First-principles data

Al3P2As (C222, orthorhombic), (001) in-plane biaxial strain of +0.8%; GGA-PBEsol; longest Al–neighbour distance in the first coordination sphere: 2.446 Å; out-of-plane strain normal to (001): -0.831 %
Al3BN4 (Pm, monoclinic), under 4 GPa; GGA-PBE; longest Al–neighbour distance in the first coordination sphere: 1.948 Å; volume strain εV: -1.788 %
ordered Ga0.25Al0.75N (Pm, monoclinic), -3% [100] uniaxial strain; GGA-PBE; longest Al–neighbour distance in the first coordination sphere: 1.909 Å; mean transverse normal strain: 0.636 %
W-Al compound WAl4 (Cm, monoclinic), +0.5% [001] uniaxial strain; r2SCAN meta-GGA; longest Al–neighbour distance in the first coordination sphere: 3.328 Å
indium gallium aluminum nitride InGaAlN3 (Cm, monoclinic), (010) in-plane biaxial strain of -1.2%; GGA-PBE; longest Al–neighbour distance in the first coordination sphere: 1.959 Å; out-of-plane strain normal to (010): 0.856 %
Al3La3N2O6 (Cm, monoclinic), -2.4% [001] uniaxial strain; GGA-PBEsol; longest Al–neighbour distance in the first coordination sphere: 1.911 Å; mean transverse normal strain: 0.741 %
In4GaAlSb6 (Cm), +1% uniaxial strain along [100]; GGA-PBEsol; longest Al–neighbour distance in the first coordination sphere: 2.720 Å; mean transverse normal strain: -0.331 %
lanthanum aluminum oxide LaAlO3 (Imma, orthorhombic), under 4.5 GPa; GGA-PBEsol; longest Al–neighbour distance in the first coordination sphere: 1.884 Å; volume strain εV: -2.161 %
MnAl6 (Cmcm), +0.75% biaxial strain in the (001) plane; GGA-PBE; longest Al–neighbour distance in the first coordination sphere: 3.002 Å; out-of-plane strain normal to (001): -0.525 %
gallium aluminum arsenide Ga2AlAs3 (Imm2, orthorhombic), (001) in-plane biaxial strain of +1.6%; GGA-PBEsol; longest Al–neighbour distance in the first coordination sphere: 2.474 Å; out-of-plane strain normal to (001): -1.568 %
Co-Al compound CoAl7 (P2/m, monoclinic), (001) in-plane biaxial strain of -1.5%; GGA-PBEsol; longest Al–neighbour distance in the first coordination sphere: 2.983 Å; out-of-plane strain normal to (001): 1.599 %
ordered Ga0.5Al0.5 (C2/m, monoclinic), (001) in-plane biaxial strain of +2%; r2SCAN meta-GGA; longest Al–neighbour distance in the first coordination sphere: 3.015 Å; out-of-plane strain normal to (001): -1.608 %